Computed values

Compound; Symmetry; Method; Result
C19H16ClNO3; P2_1; r2SCAN+rVV10; "average Bader volume per C atom 10.0 Å^3; average Bader volume per H atom 6.5 Å^3; average Bader volume per O atom 17.1 Å^3; average Bader volume per N atom 7.0 Å^3; average Bader volume per Cl atom 30.3 Å^3"
C4H12Si; Pnma; r2SCAN+rVV10; energy offset between the first and second valence bands 0.00 eV
Ti2Co2Zn; P4/mbm; DFT (r2SCAN); "average Ti Bader charge 1.31 e; average Co Bader charge -1.20 e; average Zn Bader charge -0.22 e"
Fe4Al3Si; P4/mmm; DFT (r2SCAN); "plasma frequency 2.85 eV; rms band velocity at the Fermi level 3.17 ×10⁵ m/s; ρλ 20.8 ×10⁻¹⁶ Ω m²; lowest plasma frequency ω_p 1.70 eV; largest principal plasma frequency 3.28 eV; resistivity–mean free path product along the best axis 15.4 ×10⁻¹⁶ Ω m²"
Ti2AgN; Cmcm; DFT (r2SCAN); (ρλ)_max (worst transport axis) 43.6 ×10⁻¹⁶ Ω m²
C14H18Ag2I4N2; P-1; r2SCAN+rVV10; "average Ag Bader charge 0.32 e; average C Bader charge 0.18 e; average N Bader charge -1.35 e; average H Bader charge 0.09 e; average I Bader charge -0.53 e"
RbTh2Se6; Immm; r2SCAN+rVV10; "average Bader volume per Rb atom 27.8 Å^3; average Bader volume per Th atom 21.1 Å^3; average Bader volume per Se atom 31.8 Å^3"
CaCu5-type SrCu5; -; DFT (r2SCAN); "nearest-neighbour Cu–Cu distance 2.49 Å; minimum Sr–Cu interatomic distance 3.02 Å"
TiSiSb; P4/nmm; DFT (r2SCAN); bulk elastic modulus 117 GPa
trivanadium heptaoxide; C2/c; r2SCAN+U; "effective electron mass in the b direction 0.61 m0; effective mass of electrons at an angle of 21° to the normal of the ab plane 3.7 m0; electron effective mass along a direction 21° from [100] 7.1 m0"
PbNiCr2O8; P-3m1; r2SCAN+U; "V_zz(Pb) -28.6 ×10²¹ V/m²; Pb quadrupolar asymmetry parameter η_Q 0.00; V_zz(Ni) -0.158 ×10²¹ V/m²; Ni quadrupolar asymmetry parameter η_Q 0.00; Ni quadrupolar coupling constant C_Q (absolute value) 0.620 MHz; highest pure quadrupole resonance frequency of nickel 0.310 MHz"
wurtzite CdSe; P63mc; r2SCAN+rVV10; "V_zz(Cd) 0.23 ×10²¹ V/m²; Cd quadrupolar asymmetry parameter η_Q 0.00; V_zz(Se) 0.169 ×10²¹ V/m²; Se quadrupolar asymmetry parameter η_Q 0.00"